DFT results

We ran PET-OMat-S (machine-learned potential) on CsCl-type cobalt monosilicide [Pm-3m, cubic] and found that its volume is 10.8 Å³/atom.